DFT results

compound & space group & system & functional & formation energy E$_f$ [eV] \\
\hline
CoNi$_3$Si$_4$ & #6 & neutral Vac$_\text{Ni}$ (site 1 of 3), 32-atom cell, from the pure elements & PET-OMat-S (machine-learned potential) & 2.06 \\